Simulation summary

According to rev-vdW-DF2, Al(CH3CH(CH2)CH3)Cp adsorbed on Al/Co-terminated CoAl(110) (remark: the program warned about an electronic state) has a shortest bond from adsorbate Al to surface Co of 2.45 Å, a shortest bond from adsorbate Al to surface Al of 2.56 Å, a shortest bond from adsorbate C to surface Co of 2.07 Å, a shortest bond from adsorbate C to surface Al of 2.23 Å, a longest Al-C bond length within the adsorbate of 2.24 Å and a longest C-C bond length within the adsorbate of 1.54 Å.

At the HSE06 hybrid DFT level, CH on Se's site in free-standing monolayer 2H-WSe2 shows a most stable charge with Fermi level in mid gap of -1 e, a highest stable charge of 0.00 e and a lowest stable charge of -1 e.

According to HSE06 on r²SCAN geometries, an O atom (bonded to 1 Ga and 2 Zn at 1.80 to 1.88 Å) in amorphous oxide with a metal composition of In:Ga:Zn = 1:3:6 (defect-free, quenched sample 3) (remark: such values missed their lab check; a learned potential made the glass) has a quadrupole coupling C_Q of ¹⁷O of 5.15 MHz.

At the HSE06 on r²SCAN geometries level, an O atom (bonded to 2 In and 1 Zn; 3.15 Å from the defect) at an O vacancy (charge +2; the missing O was bonded to 3 In and 1 Ga; nearest metals In at 1.7 Å, Ga at 2.5 Å, In at 2.5 Å, In at 2.6 Å and Zn at 3.0 Å) in amorphous InGaZnO4 of low density (5.53 g/cm³) (remark: such values missed their lab check; a learned potential made the glass; includes a lasting rearrangement of the glass) shows a quadrupole coupling C_Q of ¹⁷O of 3.94 MHz.

According to HSE06-D3(BJ)//r²SCAN+rVV10, the reaction Ru(PhEt)(Et-chd) → Ru(PhEt)* + Et-chd (Ru(PhEt)(Et-chd) = (1-ethyl-1,4-cyclohexadiene)(ethylbenzene)ruthenium) on amorphous HfO2 with 6.7 OH per nm² (1.19 nm² cell) (remark: r2SCAN+rVV10 missed its lab check on barriers; a higher saddle may lie on the way; a lower path may exist; a structure isn't fully relaxed; one patch of a glass that a learned potential made; the saddle may be that of another motion) has a transition-state energy (relative to the separated reactants) of 0.88 eV.

At the r²SCAN on HSE06 geometries level, a Cᵢ-B(Si) pair in silicon-I (charge 0, spin 1/2, about C2v symmetry, nucleus: B with 1 C at 1.47 Å and 2 Si at 2.04 Å, part of the defect, 1.47 Å from the atom with the most spin) (remark: in a test radical the isotropic part was over 25% off the all-electron value) shows an isotropic ¹¹B hyperfine coupling a of -27.2 MHz and an axial ¹¹B hyperfine coupling b (A∥ = a + 2b) of -1.54 MHz.

At the r2SCAN meta-GGA level, an O atom (bonded to 2 In and 2 Zn at 2.09 to 2.16 Å) in amorphous In-Ga-Zn oxide (In:Ga:Zn = 4:2:3) (defect-free, quenched sample 3) (remark: such values missed their lab check; a learned potential made the glass; the sign means little, as η is near 1) shows a quadrupole coupling C_Q of ¹⁷O of 1.85 MHz and a field-gradient asymmetry η of 1.

At the HSE06-D3(BJ)//r²SCAN+rVV10 level, the reaction Hf(SCH3)* + 3 F* → Hf vacancy + HfF3(SCH3)(g) at a top Hf atom (originally bonded to 6 F) on (100) HfF₄ (1.52 nm² cell) (remark: not checked against measurements) shows a desorption energy of the etch product of 3.66 eV.

At the r²SCAN+rVV10//rev-vdW-DF2 level, the elementary step CH₃C(CH)NC(CH₃)(O)NC(CH₂)CH₂* + * → CH₃C(CH)NC(CH₃)NC(CH₂)CH₂* + O* on Cu(111) (remark: the same calculation in rev-vdW-DF2 missed its lab check) shows an activation barrier from the adsorbed reactant of 0.36 eV.

At the scalar-relativistic LDA level, the Sc–Sr pair (neutral atoms, isolated) (lowest electronic state found, relative to the separate atoms) (remark: not checked against measurements) shows an interaction energy (0.25 Å apart) of 8519.4 eV, an interaction energy (0.3 Å apart) of 5597.9 eV, an interaction energy (0.35 Å apart) of 3898.6 eV, an interaction energy (0.4 Å apart) of 2690.5 eV, an interaction energy (0.45 Å apart) of 1903.2 eV and an interaction energy (0.5 Å apart) of 1392.2 eV.

At the PBEsol ΔSCF on r²SCAN+rVV10 geometries level, a surface Al atom (bonded to 3 N; 0.2 Å below the surface's top heavy atom; one of 6 alike) of pristine AlN(101̄0) (remark: its lab check passed, but had no case like this; its calibration, in a metal, may not carry over) shows a core-level Al 2p3/2 binding energy (from the vacuum level, calibrated to one measured line) of 78.24 eV.

At the r2SCAN meta-GGA level, a Zn atom (bonded to 4 O; 3.92 Å from the defect) at an O vacancy holding two H (charge +2; as one H on metal and a hydroxyl; the missing O was bonded to 4 Zn; nearest metals Zn at 2.0 Å, Zn at 2.3 Å, Zn at 2.3 Å, Zn at 2.3 Å and Zn at 3.5 Å) in amorphous oxide with a metal composition of In:Ga:Zn = 1:1:4 (remark: not checked against measurements; a learned potential made the glass; without the cell's charged background, about 0.2 eV higher per unit of positive charge; with the core hole its sign may differ) shows an initial-state Zn 1s binding-energy shift (relative to its element's mean in the defect-free film) of 0.36 eV and an initial-state Zn 1s binding-energy shift (relative to the same atom without the defect) of 0.01 eV.

At the optB88-vdW//rev-vdW-DF2 level, HBr adsorbed on the Si-terminated NbSi₂(101̄2) surface (remark: the same calculation in rev-vdW-DF2 missed its lab check) shows an adsorption energy (negative if bound) of -0.30 eV.

According to ωB97M-V/SMD//B3LYP-D4, the breaking of the Mo-O bond in a cluster model of MoO₃, MoO₂(OH)-OMoO₂OH, on reaction with HCl in the aqueous phase (3 further explicit waters, etchant at 1 mol/L, its parts already together, a path on which the metal first binds the new group) (remark: this method missed its lab check; the metal has fewer neighbors than in many solids, so may react far more easily than its film; the metal may hold too few waters; ωB97M-V's barriers on metals are below measured ones; forms with a further bridge, which can be much lower, were left out) has a Gibbs energy barrier at 25 °C (largest rise from the reactants or any minimum reached first) of 88.7 kJ/mol and a log10 of the Eyring rate per bond in s⁻¹ (25 °C, 1 mol/L of preassociated etchant) of -2.8.

At the r²SCAN+rVV10 level, a surface Mo atom (bonded to O and 10 Mo, and to O of the adsorbate; 1.0 Å below the adsorbate-free surface's top heavy atom) beside intact adsorbed AlMe2(OiPr) on half-monolayer (2×1) phase of O in triply coordinated sites on Mo(110) (coverage 0.89 per nm²) (remark: at best metastable, as a reacted form is lower) shows a bond length Mo-O of 2.05 Å, a shortest bond length Mo-Mo of 2.56 Å, a longest bond length Mo-Mo of 3.22 Å and a bond length Mo-O (to the adsorbate) of 2.34 Å.

At the HSE06 hybrid DFT level, substitutional N at the O site in a-InGaZnO with In:Ga:Zn = 1:1:2 (at an O site originally bonded to Ga at 1.92 Å, Zn at 1.94 Å, Zn at 2.03 Å, In at 2.20 Å, Fermi level at the conduction band minimum, against ½N2 and ½O2) (remark: a learned potential made the glass; not checked against measurements, and a related check on crystals missed; one site in one model) shows a formation energy (charge +1) of 5.89 eV and a formation energy (charge -1) of 3.87 eV.

At the r2SCAN meta-GGA level, a Sn(Si)-Mg(Si) pair in alpha-quartz silicon dioxide in P3₂21 (net spin 1 μB at charge -1 and 0 μB at charge -2, in a metastable form at charge -2) (remark: such values missed their lab check) shows an emission width at 0 K (electron capture at charge -1) of 0.65 eV and an emission width at 0 K (hole capture at charge -2) of 0.50 eV.

According to transition-state theory on rev-vdW-DF2//r²SCAN+rVV10, the reaction MoO2Br* + H2 → MoHOBr(OH)* on a-Si₃N₄ (4.3 NH₂/nm², 4.3 NH/nm²) after the reaction N-H* + MoO₂Br₂ → N-MoO₂Br* + HBr (1.16 nm² cell, gas at 10 Pa) (remark: not checked against measurements; a lower path may exist; its edge-sharing tetrahedra may be unusually reactive; one patch of a glass that a learned potential made; the precursor's own reaction is doubtful; the product can fall back, so it assumes a further step that takes 1 s; the slab has a lower form; with estimated vibrations) has a log10 of the net rate per site in s⁻¹, ignoring competing reactions (150 °C) of -21.7, a log10 of the net rate per site in s⁻¹, ignoring competing reactions (250 °C) of -19.8, a log10 of the net rate per site in s⁻¹, ignoring competing reactions (350 °C) of -18.5 and a log10 of the net rate per site in s⁻¹, ignoring competing reactions (450 °C) of -17.7.

At the r²SCAN+rVV10 level, the reaction [C5H7O2]* + Mo(C6H6)2 → [C5H7O2]Mo(C6H6)* + C6H6 at a full inhibitor layer of acetylacetone (enol) (bound by Hacac → C5H7O2* + ½ H2; 3.4 per nm²), less one molecule per cell, on pristine TiN(100) (1.78 nm² cell) shows a Bader charge of the reacting O atom at the transition state of -1.23 e and a Bader charge of the reacting Mo atom at the transition state of 1.26 e.

At the RPBE on rescaled rev-vdW-DF2 geometries level, near-surface O out-diffusion in Ru(0001) (the most weakly bound atom of an adsorbed layer of 5.2 O atoms/nm² (3 per cell), with the others left on the surface, from its most stable site up to 2.15 Å deep to that on the surface) (remark: not checked against measurements) shows an overall barrier (without zero-point energy) of 0.75 eV.

According to RPBE//rev-vdW-DF2, the NH adlayer on the Mo/N-terminated β-Mo₂N(001) surface (1.08 nm² cell) (remark: not checked against measurements) has a mean formation energy per adsorbate (0.9 per nm², against NH3(g) and H2(g)) of -0.29 eV, a mean formation energy per adsorbate (3.7 per nm², against NH3(g) and H2(g)) of -0.10 eV, a mean formation energy per adsorbate (5.6 per nm², against NH3(g) and H2(g)) of 0.23 eV, a mean formation energy per adsorbate (6.5 per nm², against NH3(g) and H2(g)) of 0.30 eV and a mean formation energy per adsorbate (16.7 per nm², against NH3(g) and H2(g)) of 1.07 eV.

According to r2SCAN meta-GGA, an O atom (bonded to 3 In and 1 Zn; 3.21 Å from the defect) at an O vacancy holding one H (charge +1; as H on metal; the missing O was bonded to 2 In and 1 Zn; nearest metals In at 2.1 Å, In at 2.1 Å, Zn at 2.2 Å, In at 3.2 Å and Zn at 3.2 Å) in amorphous oxide with a metal composition of In:Ga:Zn = 5:1:3 (remark: such values missed their lab check; a learned potential made the glass) has a quadrupole coupling C_Q of ¹⁷O of 3.33 MHz and a field-gradient asymmetry η of 0.74.

At the B2GP-PLYP-D3(BJ)//ωB97X-D3(BJ) level, the gas-phase dissociative electron attachment e⁻ + Sn(iPr)(NMe2)2 → Sn(iPr)(NMe2)⁻ + NMe2 (remark: not checked against measurements) shows a thermochemical threshold energy at 0 K of 0.59 eV.

According to r²SCAN+rVV10, polar Pca2₁ ZrO₂ containing Al on 6.25% of cation sites together with compensating O-site vacancies on 1.56% of O sites ((111) film at 0% biaxial strain, one quasi-random Zr30Al2O63 cell, single domain, axis 1 the long one and 3 along the polarization as counted from fluorite) (remark: not checked against measurements) has an elastic constant C11 of 317 GPa, an elastic constant C22 of 380 GPa, an elastic constant C33 of 389 GPa, an elastic constant C23 of 131 GPa, an elastic constant C13 of 101 GPa and an elastic constant C12 of 125 GPa.

According to HSE06 hybrid DFT, NaSi₆ in Cmcm (r2SCAN structure, axes a < b < c) has a ballistic conductance per area (across the (001) plane) of 0.273 ×10¹⁵ S/m², a ballistic conductance per area (across the (100) plane) of 0.444 ×10¹⁵ S/m², a ballistic conductance per area (across the (010) plane) of 0.164 ×10¹⁵ S/m², a ballistic conductance per area (across the (110) plane) of 0.423 ×10¹⁵ S/m², a ballistic conductance per area (across the (101) plane) of 0.435 ×10¹⁵ S/m² and a ballistic conductance per area (across the (011) plane) of 0.207 ×10¹⁵ S/m².

At the DLPNO-CCSD(T)/CBS//B3LYP-D4 plus ωB97M-V/SMD solvation level, H₃O⁺-assisted hydrolysis of SiF₃–OSiH₃ (a cluster mimicking SiO₂) at the Si–O bond in water (3 further explicit waters, etchant at 1 mol/L, associative path) (remark: this method missed its lab check; probably too high, as the hydronium must stay beside the bond) shows a Gibbs energy barrier at 25 °C (largest rise from the reactants or any minimum reached first) of 80.5 kJ/mol and a log10 of the Eyring rate per bond in s⁻¹ (25 °C, 1 mol/L of etchant) of -1.3.

According to PBEsol ΔSCF on r²SCAN geometries, F on O's site next to Zn on Sn's site in rutile SnO2 in P42/mnm (charge -1, atom: Sn with 5 O at 1.99 to 2.09 Å and 1 F at 2.13 Å, 2.1 Å from the defect) (remark: such values missed their lab check, which had only other elements) has a core-level Sn 3d binding-energy shift (relative to the perfect crystal) of -0.14 eV.

At the r²SCAN+rVV10 level, Mg and Si co-doped wurtzite GaN (8.33% and 8.33% of cation sites, respectively) ((0001) film at 0% biaxial strain, one quasi-random Ga40Mg4Si4N48 cell) shows an effective coordination number of Ga of 3.9, a mean bond length of Ga of 1.940 Å, an effective coordination number of Mg of 4.0, a mean bond length of Mg of 2.028 Å, an effective coordination number of Si of 3.9 and a mean bond length of Si of 1.784 Å.

At the r²SCAN on r²SCAN+rVV10 geometries level, an unsupported 5-cation-layer ZrO₂ (111) slab cleaved from the cubic Fm-3m phase (with 4 H2O taken up on each face per 45 Å² cell) (remark: not checked against measurements) shows an energy of the crystal that it was cut from relative to the bulk monoclinic (P21/c) phase of 167.6 meV per cation.

At the transition-state theory on ωB97M-V//r²SCAN+rVV10 with a CCSD(T) cluster correction level, the reaction Si3H8(g) + H* → SiH3* + Si2H6(g) (exchange with a surface group; the molecule's Si atom gives one of its own H atoms to the leaving group, and takes the surface's) at a surface Ge atom next to Ge on H/Si(001)-(2×1) (2.36 nm² cell) (remark: not checked against measurements) shows a log10 of the rate of crossing the barrier in s⁻¹ (from the gas at 1 Torr, per free site, 400 °C) of -10.1, a log10 of the rate of crossing the barrier in s⁻¹ (from the gas at 1 Torr, per free site, 600 °C) of -7.3, a log10 of the rate of crossing the barrier in s⁻¹ (from the gas at 1 Torr, per free site, 800 °C) of -5.6, a log10 of the rate of crossing the barrier in s⁻¹ (from the gas at 1 Torr, per free site, 1000 °C) of -4.4, a log10 of the rate constant of crossing the barrier in s⁻¹ (from the adsorbed state, 400 °C) of -2.3 and a log10 of the rate constant of crossing the barrier in s⁻¹ (from the adsorbed state, 600 °C) of 1.2.

At the LAK + Boltzmann transport with a constant relaxation time level, LiCaPb in P6̄m2 (r2SCAN structure) (remark: the same calculation in r2SCAN missed its lab check on Hall coefficients for a constant mean free path) shows an ordinary weak-field Hall coefficient at 295 K (negative if electron-like) (field along a) of 19.9 ×10⁻¹⁰ m³/C, an ordinary weak-field Hall coefficient at 295 K (negative if electron-like) (field along c) of 18.1 ×10⁻¹⁰ m³/C and an ordinary weak-field Hall coefficient at 295 K (negative if electron-like) (averaged over directions) of 19.3 ×10⁻¹⁰ m³/C.

According to PBE0-D3(BJ)//ωB97X-D3(BJ), the pre-reaction complex of the gas-phase oxidative addition IrCl(CO)₂ + NH₃ → IrH(NH₂)Cl(CO)₂ (singlet) (remark: not checked against measurements) has an enthalpy at 298 K relative to the separated reactants of -161.4 kJ/mol.